Calculated properties

hexagonal YRu3AlBi (space group P-6m2) by PBEsol -> heat of formation -0.06 eV atom⁻¹